Computed values

crystal & case & functional & remark & result \\
\hline
amorphous In-Ga-O with In:Ga = 1:1 & Ga atom (with a share of the trapped electrons; neighbours O at 1.88, 1.88 and 1.94 Å; nearest metal In at 2.67 Å; 1.5 Å from the defect) at an O vacancy (charge 0; the missing O was bonded to 1 In and 2 Ga; nearest metals Ga at 1.5 Å, In at 1.6 Å, Ga at 2.6 Å, Ga at 3.3 Å and In at 3.4 Å) & LAK ΔSCF on r2SCAN geometries & not checked against measurements; a learned potential made the glass & ΔBE(Ga 2p) relative to the Ga mean in the defect-free film -0.24 eV \\
amorphous Ga-Zn oxide (Ga:Zn = 5:1) & Ga atom (with a share of the trapped electrons; neighbours O at 1.92, 1.92, 1.93 and 2.33 Å; nearest metal Ga at 2.41 Å; 1.76 Å from the defect) at an O vacancy (charge 0; the missing O was bonded to 3 Ga and 1 Zn; nearest metals Ga at 1.4 Å, Ga at 1.8 Å, Zn at 2.6 Å, Ga at 2.8 Å and Ga at 3.5 Å) & r2SCAN ΔSCF & not checked against measurements; a learned potential made the glass; includes a lasting rearrangement of the glass & ΔBE(Ga 2p) relative to the Ga mean in the defect-free film -0.66 eV \\
amorphous Ga-Zn-O with Ga:Zn = 1:5 & Ga atom (with a share of the trapped electrons; neighbours O at 1.87, 1.88 and 1.94 Å; nearest metal Zn at 2.44 Å; 1.55 Å from the defect) at an O vacancy (charge 0; the missing O was bonded to 1 Ga and 3 Zn; nearest metals Ga at 1.5 Å, Zn at 1.6 Å, Zn at 2.7 Å, Zn at 2.8 Å and Zn at 3.1 Å) & r2SCAN ΔSCF & not checked against measurements; a learned potential made the glass & ΔBE(Ga 2p) relative to the Ga mean in the defect-free film -0.81 eV \\
SiO2 on the polar faces of GaN & Ga atom (bonded to 3 N at 1.86 to 1.91 Å; 1.3 Å from the defect's centre; 1.0 Å into the GaN from the interface at the Ga face (0001) of GaN) at a Ga dangling bond (backed by three N) with added Cl (charge +2; 0.1 Å into the amorphous SiO2 from the interface at the Ga face (0001) of GaN) in a stack & HSE06 ΔSCF & atoms' shifts narrowly missed their lab check; one small model of the interface; the passivant doesn't stay bonded at the defect; the defect has rebonded away from its first site & ΔBE(Ga 2p) vs. the interior average of defect-free GaN 1.81 eV \\
3C-gallium(III) phosphide & Ga vacancy next to S incorporated on the P sublattice, charge -2, atom: Ga with 1 S at 2.35 Å and 3 P at 2.36 Å, 2.3 Å from the defect & HSE06 ΔSCF on r2SCAN geometries & such values missed their lab check, which had only other elements; one k-point can split like atoms by about 0.3 eV & Ga 2p XPS chemical shift relative to the defect-free host -0.21 eV \\
Al$_2$O$_3$-on-GaN heterostructure with (0001) substrate orientation & Ga atom (bonded to 2 N at 1.92 to 1.95 Å and 2 O at 1.93 to 1.97 Å; 1.8 Å from the defect's centre; 0.9 Å into the GaN from the interface at the Ga face (0001) of GaN) at an N vacancy (charge +3; 1.5 Å into the GaN from the interface at the Ga face (0001) of GaN) in a stack & PBEsol ΔSCF on HSE06 geometries & atoms' shifts narrowly missed their lab check; one small model of the interface; the glass has partly ordered; includes a wider rearrangement of the stack; atoms move off their sites & ΔBE(Ga 2p) vs. the interior average of defect-free GaN 1.74 eV; initial-state contribution to the Ga 2p core-level shift relative to the mean line position inside defect-free GaN 1.47 eV; Ga 2p CLS, final-state term (zero at the mean line inside defect-free GaN) 0.27 eV \\
non-crystalline In–Ga–Zn oxide with [In]:[Ga]:[Zn] = 2:3:1 & Ga atom (with a share of the trapped electrons; neighbours O at 1.87, 1.87 and 1.88 Å; nearest metal Ga at 2.44 Å; 1.56 Å from the defect) at an O vacancy (charge 0; the missing O was bonded to 2 Ga and 1 Zn; nearest metals Ga at 1.6 Å, Ga at 1.7 Å, Zn at 2.7 Å, Ga at 3.4 Å and Zn at 3.5 Å) & HSE06 ΔSCF on r2SCAN geometries & not checked against measurements; a learned potential made the glass & ΔBE(Ga 2p) relative to the Ga mean in the defect-free film -0.25 eV \\
amorphous In-Ga-O with In:Ga = 1:2 & Ga atom (with a share of the trapped electrons; neighbours O at 1.87, 1.88 and 1.90 Å; nearest metal In at 2.51 Å; 2.92 Å from the defect) at an O vacancy holding one H (charge -1; as H on metal; the missing O was bonded to 3 Ga; nearest metals Ga at 1.6 Å, Ga at 2.1 Å, Ga at 2.9 Å, In at 3.1 Å and In at 3.4 Å) & LAK ΔSCF on r2SCAN geometries & not checked against measurements; a learned potential made the glass; metals trap two of the electrons, and in HSE06 such forms are almost never as stable as charge +1; includes a lasting rearrangement of the glass; without the cell's charged background, about 0.2 eV higher per unit of positive charge & ΔBE(Ga 2p) relative to the Ga mean in the defect-free film -0.09 eV \\
amorphous In-Ga-O with In:Ga = 3:1 & Ga atom (neighbours O at 1.86, 1.98, 1.98, 1.98 and 2.03 Å; nearest metal In at 2.83 Å), defect-free, quenched sample 7 & LAK ΔSCF on r2SCAN geometries & not checked against measurements; a learned potential made the glass & ΔBE(Ga 2p) relative to the Ga mean in the defect-free film 0.24 eV \\
amorphous Ga-Zn-O with Ga:Zn = 2:1 & Ga atom (with a share of the trapped electrons; neighbours O at 1.89, 1.91 and 1.95 Å; nearest metal Ga at 2.47 Å; 4.14 Å from the defect) at interstitial H (charge -1; as a hydroxyl; nearest metals Ga at 2.5 Å, Ga at 2.7 Å, Ga at 3.1 Å, Ga at 3.3 Å and Ga at 3.3 Å) & HSE06 ΔSCF on r2SCAN geometries & not checked against measurements; a learned potential made the glass; metals trap two of the electrons; includes a lasting rearrangement of the glass; without the cell's charged background, about 0.2 eV higher per unit of positive charge & ΔBE(Ga 2p) relative to the Ga mean in the defect-free film -0.04 eV \\
non-crystalline In–Ga–Zn oxide with [In]:[Ga]:[Zn] = 1:3:6 & Ga atom (neighbours O at 1.82, 1.85, 1.85 and 1.95 Å; nearest metal In at 3.05 Å), defect-free, quenched sample 8 & r2SCAN ΔSCF & not checked against measurements; a learned potential made the glass & ΔBE(Ga 2p) relative to the Ga mean in the defect-free film 0.18 eV \\
amorphous In-Ga-O with In:Ga = 1:5 & Ga atom (neighbours O at 1.83, 1.86 and 1.87 Å; H at 1.58 Å; nearest metal Ga at 2.93 Å; 1.58 Å from the defect) at an O vacancy holding two H (charge 0; as two H on metals; the missing O was bonded to 3 Ga; nearest metals Ga at 1.9 Å, Ga at 2.0 Å, Ga at 2.1 Å, Ga at 3.7 Å and Ga at 3.9 Å) & LAK ΔSCF on r2SCAN geometries & not checked against measurements; a learned potential made the glass & ΔBE(Ga 2p) relative to the Ga mean in the defect-free film 0.18 eV \\
non-crystalline In–Ga–Zn oxide with [In]:[Ga]:[Zn] = 1:2:1 & Ga atom (with a share of the trapped electrons; neighbours O at 1.93, 1.94, 1.97 and 2.06 Å; nearest metal In at 2.72 Å; 1.79 Å from the defect) at an O vacancy with one H 3.3 Å away (charge -1; as H on metal; the missing O was bonded to 2 Ga and 1 Zn; the metals nearest to the vacant site are In at 1.5 Å, Ga at 1.8 Å, Zn at 2.1 Å, In at 3.2 Å and Ga at 3.3 Å) & HSE06 ΔSCF on r2SCAN geometries & not checked against measurements; a learned potential made the glass; metals trap two of the electrons, and in HSE06 such forms are almost never as stable as charge +1; without the cell's charged background, about 0.2 eV higher per unit of positive charge & ΔBE(Ga 2p) relative to the Ga mean in the defect-free film -0.61 eV \\
non-crystalline In–Ga–Zn oxide with [In]:[Ga]:[Zn] = 1:4:1 & Ga atom (neighbours O at 1.81, 1.85 and 1.93 Å; H at 1.57 Å; nearest metal Ga at 3.08 Å; 1.57 Å from the defect) at an O vacancy holding one H (charge -1; as H on metal; the missing O was bonded to 2 Ga and 1 Zn; nearest metals Zn at 1.6 Å, Ga at 1.7 Å, Ga at 1.9 Å, Ga at 3.2 Å and Ga at 3.2 Å) & LAK ΔSCF on r2SCAN geometries & not checked against measurements; a learned potential made the glass; metals trap two of the electrons, and in HSE06 such forms are almost never as stable as charge +1; without the cell's charged background, about 0.2 eV higher per unit of positive charge & ΔBE(Ga 2p) relative to the Ga mean in the defect-free film -0.41 eV \\
amorphous InGaZnO$_4$ with a low mass density of 4.75 g cm⁻³ & Ga atom (with a share of the trapped electrons; neighbours O at 1.85, 1.97, 2.06 and 2.27 Å; nearest metal Zn at 2.74 Å; 1.43 Å from the defect) at an O vacancy (charge 0; the missing O was bonded to 2 In and 1 Ga; nearest metals Ga at 1.4 Å, In at 2.0 Å, In at 2.0 Å, Ga at 3.1 Å and Zn at 3.1 Å) & r2SCAN ΔSCF & not checked against measurements; a learned potential made the glass & ΔBE(Ga 2p) relative to the Ga mean in the defect-free film -0.75 eV \\
amorphous Ga-Zn-O with Ga:Zn = 1:2 & metal with a share of the trapped electrons at interstitial H (charge -1; with two electrons trapped on metals) & HSE06 ΔSCF on r2SCAN geometries & not checked against measurements; a learned potential made the glass; without the cell's charged background, about 0.2 eV higher per unit of positive charge; some sites may ionize in a larger cell; some sites aren't minima in HSE06; most sites include a lasting rearrangement of the glass; most sites are probably less stable than at charge +1 & average Ga 2p chemical shift at 18 gallium sites from the mean gallium binding energy in the defect-free film -0.75 eV; lowest shift in Ga 2p core-electron binding energy (ΔCEBE) among 18 gallium sites, measured from the gallium mean in the defect-free film -1.41 eV; XPS binding-energy shift of Ga 2p from the gallium average in the defect-free film (highest value among 18 sites where the probed atom is Ga) 0.08 eV \\